(151) YPbSnGe surface (Cmcm) by r²SCAN => specific surface energy 0.59 J/m^2
Cs2AgVTe4 (Fddd) by r2SCAN+rVV10 => V/N 38.7 Å^3/atom
Li14UZr6N14 (P-3) by r²SCAN => density ρ 4.96 g/cc, E_compound − E_competing phases 10 meV atom⁻¹, cohesion energy 4.96 eV atom⁻¹
Li15Au4 (I-43d) by r²SCAN => E_f -0.34 eV atom⁻¹
Pb2MgZn7Sn2O8 (P1), no spin by r2SCAN+rVV10 => density ρ 6.79 g/cc, cohesion energy 3.81 eV atom⁻¹, total DOS at the Fermi energy 0.111 per eV per atom
MgMn6Sn4Si2 (P6/mmm) by r²SCAN => density ρ 6.66 g/cc, E_compound − E_competing phases 82 meV atom⁻¹, cohesion energy 3.45 eV atom⁻¹, total DOS at the Fermi energy 0.40 per eV per atom
LiBa4B3N6 (Im-3m) by r2SCAN+rVV10 => density ρ 4.67 g/cc, E_compound − E_competing phases 18 meV atom⁻¹, cohesion energy 5.38 eV atom⁻¹ [expt.: density 4.564 g/cm³ (cubic, X-ray density)]
MgBe2Te3 (Cmc21) by r2SCAN+rVV10 => density ρ 4.58 g/cc, cohesion energy 3.47 eV atom⁻¹
(10-10) Zr5Si3C surface (P63/mcm) by r²SCAN => specific surface energy 1.88 J/m^2
Cs2AgCrTe4 (Fddd) by r2SCAN+rVV10 => modulus of rigidity (G) 6 GPa, Young's modulus of elasticity 16 GPa
Nd3SbTe3 (P213) by GGA-PBEsol => V/N 29.4 Å^3/atom
(3-1-21) TiVMoN3 surface (R3) by r²SCAN => specific surface energy 3.17 J/m^2
KIr2As2 (I4/mmm), (001) surface, slab: large by r²SCAN => carbon adsorption energy calculated with the r²SCAN functional 3.78 eV
AgHg2AlTe4 (I-42m) by HSE => calculated E_g (direct) 0.91 eV
Be3AlAsTe3 (P3m1), H interstitial defect (H(i)) by r2SCAN+rVV10, against HSE06's band edges => donor ionization energy 1.73 eV, acceptor ionization energy 0.75 eV, trap depth of the deepest defect level, relative to the nearest band edge 0.75 eV, defect formation energy of interstitial hydrogen in the +1 charge state for E_F at the top of the valence band 1.13 eV
CdSc22TcSe24S24 (P1) by r²SCAN (remark: the magnetic order is undecided) => net spin moment 0.04 μB/atom
(105) Ni2Mn2Th5N9 surface (I4/mmm) by r2SCAN+rVV10 => WF 3.27 eV
Ni5Ga3B2 (P4/mbm) by r²SCAN => V/N 10.5 Å^3/atom
Zr2Au3Al4 (Cmce) by r²SCAN => V/N 17.6 Å^3/atom
KLa4InTe4 (P2/m) by r2SCAN+rVV10 => density ρ 5.63 g/cc, E_compound − E_competing phases 48 meV atom⁻¹, cohesion energy 4.58 eV atom⁻¹, total DOS at the Fermi energy 0.24 per eV per atom
(010) Ag7RhP8N16 surface (P2) by r²SCAN (remark: may be polar) => specific surface energy 1.69 J/m^2
LiSrSb (P63/mmc) by HSE => calculated E_g 1.38 eV
TiPt5Al (P4/mmm) by r²SCAN => modulus of rigidity (G) 102 GPa, Young's modulus of elasticity 265 GPa
InHf3N5 (Cmcm) by r²SCAN => V/N 12.3 Å^3/atom